{"compound": "tetragonal MgPd₅Cu₄", "space_group": "No. 123", "method": "DFT-r2SCAN", "mean Bader charge (Mg) [e]": 1.59, "mean Bader charge (Pd) [e]": -0.51, "mean Bader charge (Cu) [e]": 0.23}
{"compound": "monoclinic Na₂In₃Ge", "space_group": "No. 8", "method": "DFT-r2SCAN", "reflectance (450 nm) [%]": 60, "reflectance (550 nm) [%]": 55, "reflectance (633 nm) [%]": 51, "reflectance (650 nm) [%]": 51}
{"compound": "trigonal Hf₂Zr₃N₄", "space_group": "No. 164", "method": "DFT-r2SCAN", "interband ε2 (3 eV)": 6.6, "interband ε2 (5 eV)": 5.6}
{"compound": "Hf5Pd9P7", "space_group": "Amm2", "method": "DFT-r2SCAN", "nearest neighbours (Pd–P) [Å]": 2.39, "nearest neighbours (Hf–P) [Å]": 2.58}
{"compound": "Ca2LaRuC4", "space_group": "C2/m", "method": "DFT-r2SCAN", "mean interband ε2 from 800 to 2500 nm": 12}
{"compound": "CuInIBr3", "space_group": "P1", "method": "r2SCAN+rVV10", "formation energy [eV per atom]": -0.7}
{"compound": "C3H12B5NO10", "space_group": "P-1", "method": "r2SCAN+rVV10", "electrons per atom (filled shells, O 2p)": 4.9, "band centre from the valence band top (filled shells, O 2p) [eV]": -2.85, "electrons per atom (filled shells, N 2p)": 4.0, "band centre from the valence band top (filled shells, N 2p) [eV]": -6.52}
{"compound": "Sc2Zr2Ir3", "space_group": "R-3m", "method": "DFT-r2SCAN", "reflectance (450 nm) [%]": 40, "reflectance (550 nm) [%]": 50, "reflectance (633 nm) [%]": 53, "reflectance (650 nm) [%]": 53}